Calculated properties

Ge(100)-p(2×2) (clean, buckled dimers), surface Ge atom (bonded to 3 Ge, and to N of the adsorbate; 0.7 Å below the adsorbate-free surface's top heavy atom) beside intact adsorbed N2H4, coverage 0.78 per nm² by r2SCAN ΔSCF on r2SCAN+rVV10 geometries (remark: a 3p hole stands in for the 3d one) → Ge 3d5/2 core ionization energy (relative to the vacuum level of the surface with no adsorbate, calibrated using one experimental peak) 34.16 eV, XPS chemical shift of Ge 3d5/2 from the substrate component 0.36 eV, Ge 3d5/2 initial-state shift vs. the substrate line 0.20 eV, screening component of the substrate-referenced germanium 3d5/2 binding-energy shift 0.16 eV